{"compound": "Pt5Al", "space_group": "P4/mmm", "system": "(110) surface, 9.8 Å film", "method": "r²SCAN", "surface energy [J/m²]": 1.89}
{"compound": "IrTaTi₂", "space_group": "P4/mmm", "method": "GGA-PBEsol", "remark": "without LO-TO splitting", "top optical phonon [cm⁻¹]": 299}